We ran PBEsol+DMFT on orthorhombic CuGeO$_{3}$ (space group Pmma, no. 51) (-1% strain applied along the [010] axis) (remark: not the ground state) and found that its largest lasting moment of a d shell in the paramagnet is 0.860 μB and its largest instantaneous moment of a d shell is 0.939 μB.

We ran PBEsol+DMFT on the Ti-Ir-Rh-In compound TiIrRhIn (space group I-4m2, no. 119) (-1% biaxial strain parallel to (001)) and found that its largest lasting moment of a d shell in the paramagnet is 0.063 μB, its largest instantaneous moment of a d shell is 1.523 μB and its mass enhancement of the quasiparticles is 1.097.

We ran PBEsol+DMFT on the lithium yttrium palladium silicide LiYPdSi (space group F-43m, no. 216) and found that its largest lasting moment of a d shell in the paramagnet is 0.000 μB and its largest instantaneous moment of a d shell is 0.778 μB.

We ran PBEsol+DMFT on the Ta-Fe-Au-Al compound TaFeAuAl (space group F-43m, no. 216) (remark: not the ground state) and found that its largest lasting moment of a d shell in the paramagnet is 1.605 μB and its largest instantaneous moment of a d shell is 2.129 μB.

We ran PBEsol+DMFT on Zr3NbSi4 (space group Pm) and found that its largest lasting moment of a d shell in the paramagnet is 0.047 μB, its largest instantaneous moment of a d shell is 1.725 μB and its mass enhancement of the quasiparticles is 1.032.

When VNbCSn (space group P-6m2, no. 187) is calculated with PBEsol+DMFT, the largest lasting moment of a d shell in the paramagnet is 0.241 μB, the largest instantaneous moment of a d shell is 1.839 μB and the mass enhancement of the quasiparticles is 1.210.

When TiCoGe (space group P-62m) (-1.2% uniaxial strain along [11-20]) is calculated with PBEsol+DMFT, the largest lasting moment of a d shell in the paramagnet is 0.274 μB, the largest instantaneous moment of a d shell is 1.613 μB and the mass enhancement of the quasiparticles is 1.408.

We ran PBEsol+DMFT on Fe$_{6}$BSi$_{2}$ (space group P-62m, no. 189) and found that its largest lasting moment of a d shell in the paramagnet is 1.529 μB, its largest instantaneous moment of a d shell is 2.144 μB and its mass enhancement of the quasiparticles is 3.453.